Simulation summary

We ran r²SCAN on nickel carbodiimide in R-3m and found that its largest atomic moment is 1.50 μB, its magnetisation is 0.00 T and its lead of parallel spins over the best other order is -117 meV per magnetic atom.